crystal  space group  system  theory  result  lab value
hexagonal AsC2Ti3  P6_3/mmc  -  r2SCAN  density 5.51 g/cm³; formation energy with respect to competing phases -5 meV per atom; cohesive energy per atom 6.37 eV atom⁻¹; density of states at the Fermi energy 0.57 per eV per atom  -
tellurium-I(11-20)  -  -  r²SCAN+rVV10  γ_surf 0.27 J m-2  -
orthorhombic B5Bi3O12  Pnma  -  DD-r²SCANH with spin-orbit coupling  calculated bandgap 5.47 eV  -
RbLiO  Pnma  -  a fit to the RPA's screening (on r²SCAN's bands)  screening parameter 1.27 Å⁻¹  -
monoclinic SSe2Zn3  Cc  -  G0W0@r²SCAN  onset of fast impact ionization (II) by conduction electrons in one-shot GW 8.15 eV; calculated G₀W₀ QP energy gap taken as input to the ionization rates 3.01 eV; hole energy at the onset of rapid impact ionization from G₀W₀ 12.7 eV; G0W0 electron lifetime at 15 eV above the CBM 0.69 fs  -
Heusler InMnNi2  -  -  r2SCAN  net spin moment 1.21 μB/atom  saturation moment per atom = 1.1 μB
monoclinic AlB2BiO6  C2  -  a fit to the RPA's screening (on r²SCAN's bands)  screening parameter 1.32 Å⁻¹  -
tetragonal Pt7Sb2Tm  I4/mmm  -  r2SCAN  incompressibility 179 GPa  -
orthorhombic Mo2Nb2Ta  Cmcm  -  r2SCAN  ΔHf -0.13 eV atom⁻¹  -
triclinic Cu2Se2SiTe2Zn  P1  -  HSE06  ΔHf -0.42 eV atom⁻¹  -
monoclinic CaPd4Si3  P2_1/m  -  r2SCAN  net spin moment 0.00 μB/atom  -
orthorhombic ordered MgTe0.25Se0.75  Pmn2_1  temperature: 900, bands: hse06, carriers: electrons, doping: 19  strained cells' levels (r²SCAN, without spin-orbit coupling)  electron DP constant 3.2 eV  -